According to LAK on r²SCAN geometries, a Ga atom (bonded to 4 O; 2.49 Å from the defect) at interstitial H (charge -1; as a hydroxyl; nearest metals Ga at 2.5 Å, Zn at 2.6 Å, Ga at 2.6 Å, In at 2.8 Å and Ga at 3.0 Å) in amorphous InGaZnO4 (cooled at 270 K/ps) (remark: such values missed their lab check; a learned potential made the glass; metals trap two of the electrons, and in HSE06 such forms are almost never as stable as charge +1; includes a lasting rearrangement of the glass; the sign means little, as η is near 1) has a ⁷¹Ga quadrupole coupling constant (C_Q) of -22.1 MHz.

According to r2SCAN, a Ga atom (bonded to 4 O at 1.84 to 1.86 Å) in amorphous In-Ga-Zn oxide (In:Ga:Zn = 4:2:3) (defect-free, quenched sample 6) (remark: such values missed their lab check; a learned potential made the glass) has a ⁷¹Ga quadrupole coupling constant (C_Q) of 16.3 MHz and an asymmetry parameter η of the electric field gradient tensor of 0.77.

According to HSE06 on r²SCAN geometries, a Ga atom (neighbours O at 1.91, 1.93, 2.00 and 2.10 Å; H at 1.57 Å; nearest metal Ga at 3.09 Å; 1.57 Å from the defect) at an O vacancy holding one H (charge -1; as H on metal; the missing O was bonded to 1 In and 2 Ga; nearest metals Ga at 1.9 Å, In at 2.0 Å, Ga at 2.4 Å, Ga at 3.4 Å and Ga at 3.6 Å) in amorphous oxide of In and Ga in the atomic ratio 1:5 (remark: such values missed their lab check; a learned potential made the glass; metals trap two of the electrons, and in HSE06 such forms are almost never as stable as charge +1; the sign means little, as η is near 1) has a ⁷¹Ga quadrupole coupling constant (C_Q) of -20.8 MHz and an asymmetry parameter η of the electric field gradient tensor of 0.92.

At the HSE06 on r²SCAN geometries level, a Ga atom (bonded to 4 O; 2.78 Å from the defect) at interstitial H (charge -1; as H on metal; nearest metals In at 1.8 Å, In at 2.0 Å, Ga at 2.8 Å, In at 3.1 Å and Zn at 3.2 Å) in amorphous In-Ga-Zn oxide (In:Ga:Zn = 2:2:1) (remark: such values missed their lab check; a learned potential made the glass; usually not the lowest form at this charge; the sign means little, as η is near 1) shows a ⁷¹Ga quadrupole coupling constant (C_Q) of 8.8 MHz.